compound & space group & system & theory & remark & result \\
\hline
Pd$_{3}$Sn & P$\bar{6}$m2 & biaxial ε$_{∥}$ = -1.2%, (0001) plane & SevenNet-0 (machine-learned potential) & - & strain energy per atom 1.266 meV per atom; average in-plane normal stress (+ tensile, − compressive) -1.021 GPa \\
ordered In$_{0.8}$Ga$_{0.2}$As$_{0.6}$Sb$_{0.4}$ & Cm & biaxial ε$_{∥}$ = +0.8%, (010) plane & DFT-PBEsol & - & strain energy per atom 1.142 meV per atom; average in-plane normal stress (+ tensile, − compressive) 0.799 GPa \\
Sc2H3P3O9 & P63/m & +3.6% biaxial strain in the (0001) plane & DFT-PBE & - & strain energy per atom 3.935 meV per atom; average in-plane normal stress (+ tensile, − compressive) 1.211 GPa \\
SiGeC14 & Imm2 & +0.75% biaxial strain in the (100) plane & DFT-PBE & - & strain energy per atom 1.955 meV per atom; average in-plane normal stress (+ tensile, − compressive) 5.949 GPa \\
ZrTi3O8 & Cm & +3% shear strain between [001] and [010] & PET-OMAD-S+D3(BJ) (machine-learned potential) & - & strain energy per atom 1.572 meV per atom; σ$_{shear}$ 1.400 GPa \\
palmierite-type Ba$_{3}$Nb$_{2}$O$_{8}$ & - & shear strain of +1.8% between the [0001] and [1$\bar{1}$00] directions & DFT-PBEsol & - & strain energy per atom 0.367 meV per atom; σ$_{shear}$ 0.388 GPa \\
Na$_{2}$BiSbO$_{6}$ & R3 & biaxial ε$_{∥}$ = +0.5%, (0001) plane & DFT-r2SCAN & - & strain energy per atom 0.477 meV per atom; average in-plane normal stress (+ tensile, − compressive) 1.284 GPa \\
trigonal Cd₆SeSTe₄ & P3 & -2.4% uniaxial strain along [1-100] & DFT (LDA) & - & strain energy per atom 2.621 meV per atom; uniaxial tensile stress (negative in compression) -1.088 GPa \\
GeBi4Te7 & P-3m1 & +3% biaxial strain in the (0001) plane, other dimensions held & GFN1-xTB (tight binding) & - & strain energy per atom 17.82 meV per atom; average in-plane normal stress (+ tensile, − compressive) 2.995 GPa \\
WMo & Cmmm & +1% uniaxial strain along [001] & MACE-MPA-0 (machine-learned potential) & - & strain energy per atom 1.624 meV per atom; uniaxial tensile stress (negative in compression) 3.267 GPa \\
wurtzite zinc telluride & - & (0001) in-plane biaxial strain of +2.4%, no out-of-plane cell relaxation & bond-order (force field) & - & strain energy per atom 11.69 meV per atom; average in-plane normal stress (+ tensile, − compressive) 2.615 GPa \\
ordered Ga$_{0.5}$Al$_{0.5}$P & P$\bar{4}$m2 & biaxial ε$_{∥}$ = -1%, (001) plane & SevenNet-l3i5 (machine-learned potential) & - & strain energy per atom 1.416 meV per atom; average in-plane normal stress (+ tensile, − compressive) -1.097 GPa \\
SrAuAs & P6$_{3}$/mmc & biaxial ε$_{∥}$ = +3%, (10$\bar{1}$0) plane & vdW-DF-C09 & - & strain energy per atom 14.57 meV per atom; average in-plane normal stress (+ tensile, − compressive) 3.021 GPa \\
zirconium trisulphide (ZrS$_{3}$) & P2$_{1}$/m & biaxial ε$_{∥}$ = +2%, (001) plane & MACE-MPA-0+D3(BJ) (machine-learned potential) & - & strain energy per atom 6.765 meV per atom; average in-plane normal stress (+ tensile, − compressive) 2.542 GPa \\
In$_{3}$Al$_{3}$P$_{2}$As$_{4}$ & Cm & biaxial ε$_{∥}$ = -0.8%, (010) plane & PET-OMat-S (machine-learned potential) & - & strain energy per atom 1.279 meV per atom; average in-plane normal stress (+ tensile, − compressive) -1.008 GPa \\
Ba$_{2}$ZrSnO$_{6}$ & P4/mmm & [100] axis strained uniaxially by -0.5% & DFT-r2SCAN & - & strain energy per atom 0.362 meV per atom; uniaxial tensile stress (negative in compression) -1.358 GPa \\
tungsten triselenide (WSe$_{3}$) & P$\bar{4}$2$_{1}$m & biaxial ε$_{∥}$ = +1.6%, (001) plane & GFN1-xTB (tight binding) & doubtful: it relaxed to a cell whose proportions differ from the given one's by over 8% & strain energy per atom 0.843 meV per atom; average in-plane normal stress (+ tensile, − compressive) 0.260 GPa \\
AlVSe$_{4}$ & - & sheet, isotropic in-plane strain of +0.75% & DFT-PBEsol & - & strain energy per atom 1.082 meV per atom; mean normal membrane stress (tension positive) 0.589 N/m \\
Cd$_{5}$ZnO$_{6}$ & P$\bar{3}$m1 & biaxial ε$_{∥}$ = +4.5%, (0001) plane & CHGNet 0.3.0 (machine-learned potential) & - & strain energy per atom 24.71 meV per atom; average in-plane normal stress (+ tensile, − compressive) 6.640 GPa \\
ordered CoGe$_{0.25}$Si$_{0.75}$ & P2$_{1}$ & [010] axis strained uniaxially by +3.6% & SevenNet-l3i5 (machine-learned potential) & - & strain energy per atom 8.213 meV per atom; uniaxial tensile stress (negative in compression) 6.135 GPa \\
HfTi$_{3}$AlN$_{3}$ & P$\bar{6}$m2 & [11$\bar{2}$0] axis strained uniaxially by +1% & PET-OMat-S (machine-learned potential) & - & strain energy per atom 1.112 meV per atom; uniaxial tensile stress (negative in compression) 2.919 GPa \\
Ge4Se3Te & Pm & -2.4% biaxial strain in the (001) plane & DFT (LDA) & doubtful: it relaxed to a cell whose proportions differ from the given one's by over 8% & strain energy per atom 9.122 meV per atom; average in-plane normal stress (+ tensile, − compressive) -2.678 GPa \\
ordered Sn$_{0.3}$Ge$_{0.6}$Si$_{0.1}$ & R3m & (0001) in-plane biaxial strain of +1%, no out-of-plane cell relaxation & MACE-MPA-0 (machine-learned potential) & - & strain energy per atom 2.206 meV per atom; average in-plane normal stress (+ tensile, − compressive) 1.294 GPa \\
ordered Hf$_{0.75}$Zr$_{0.25}$Se$_{2}$ & C2/m & biaxial ε$_{∥}$ = -1%, (100) plane & PET-OMat-S+D3(BJ) (machine-learned potential) & - & strain energy per atom 2.188 meV per atom; average in-plane normal stress (+ tensile, − compressive) -1.437 GPa \\